Computed values

The Vac_{Si}–C_{Si} center in α-quartz silica [P3₂21, trigonal] (charge state 0) was studied in r2SCAN meta-GGA, where its Bader charge of O (one atom 1.5 Å from the defect's centre, the lower in value of 2 sorts there) equals -0.46 e, its Bader charge of O (one atom 1.5 Å from the defect's centre, the higher in value of 2 sorts there) equals -0.04 e, its Bader charge of O (one atom 1.7 Å from the defect's centre) equals -1.59 e, its Bader charge of O (one atom 1.8 Å from the defect's centre) equals -0.84 e, its Bader charge of Si (one atom 2.6 Å from the defect's centre) equals 3.22 e and its Bader charge of Si (one atom 2.9 Å from the defect's centre) equals 3.22 e.